chalcopyrite CuGaS2 (I-42d), Ge substituting for Ga, 1 in 8 by DD-RSH-CAM => calculated electronic gap between occupied and empty levels 0.000 eV
Rb$_2$LiAlH$_6$ (Fm-3m) by r²SCAN => unit-cell edge length a 8.068 Å
Fr$_2$SnI$_4$(100) surface (I4/mmm), thickness t = 12.3 Å by HSE => calculated energy gap 1.8 eV
Ti$_2$Pd$_3$Ag (P4/mmm) by HSE => DOS near E$_F$ (about ±0.2 eV) 0.709 states/eV per atom
kingstonite (Rh$_3$S$_4$) (C2/m), neutral Rh monovacancy (V$_\text{Rh}$) (site 2 of 4), S-rich case, periodic cell with 42 atoms by vdW-DF-C09 (remark: doubtful: it includes the strain energy of another functional's geometry) => formation enthalpy 1.2 eV
Ca$_2$ScMoO$_6$ (C2/m), N substitutional on O (N$_\text{O}$) (4-fold site), doped with 8.33% nitrogen by GGA-PBEsol => unit-cell edge length a 9.451 Å, unit-cell edge length b 5.596 Å, unit-cell parameter c 5.543 Å, average nearest-neighbor distance at the 2-coordinate dopant site 1.987 Å, change in average atomic volume 0.442 %
K$_3$Ta$_2$NbO$_9$ (Cmmm), neutral interstitial F atom (F$_\text{i}$), 30-atom simulation cell by r²SCAN+rVV10 (remark: doubtful: the cell isn't fully relaxed) => total magnetization of the cell 1 Bohr magnetons, largest single-site spin moment (m$_{max}$) 0.694 Bohr magnetons
Bi2Sb2S3 (R-3m), neutral S vacancy (6-fold site), 28-atom cell by r²SCAN+D3(BJ) => calculated electronic gap between occupied and empty levels 0.000 eV
Sc$_2$ZrZn(110) surface (P4/mmm), thickness t = 4.5 Å by HISS => DOS near E$_F$ (about ±0.2 eV) 0.761 states/eV per atom
Ca$_2$CdSb$_2$(010) surface (Pnma), thickness t = 9.2 Å by HSE => calculated E$_g$^dir 1.114 eV
NiSi$_2$P$_3$(100) surface (Imm2), thickness t = 3.5 Å by DFT-LDA (remark: doubtful: it includes the strain energy of another functional's geometry) => surface energy per unit area 1.0 J/m^2
FeNiSe$_4$ (C2/m) by r²SCAN => DOS near E$_F$ (about ±0.2 eV) 0.520 states/eV per atom, spin polarization near the Fermi level -51.77 %, largest single-site spin moment (m$_{max}$) 1.927 Bohr magnetons
Mg$_3$Zn$_2$In, (110)-oriented slab, ~9 Å thick, indexed on the ordered crystal's axes, outermost Mg replaced by Li by GGA-PBEsol => ⟨d$_{NN}$⟩ 2.811 Å, geometric thickness (center to center of the outermost atoms) 8.353 Å, distance from a substituted site to the nearest host atom in the film 2.807 Å
TaNbCN (P3m1), O substituting for N (site 3 of 3), 1 in 12 by r²SCAN => unit-cell edge length a 3.023 Å, unit-cell parameter c 16.52 Å, average nearest-neighbor distance at the 6-coordinate dopant site 2.276 Å, change in average atomic volume 0.153 %
Ta$_3$NbV$_2$C$_6$ (P4mm), Ti substitutional on vanadium (Ti$_\text{V}$) (site 1 of 2), 1/8 substitution by r²SCAN-L (remark: doubtful: it includes the strain energy of another functional's geometry) => substitution energy E$_{sub}$ -1.3 eV
Bi$_4$Sb$_2$Se$_9$ (C2/m) by HSE06+D3 => mean bond length at the Bi site for 6-fold coordination 2.945 Å, mean bond length at the Sb site for 6-fold coordination 2.900 Å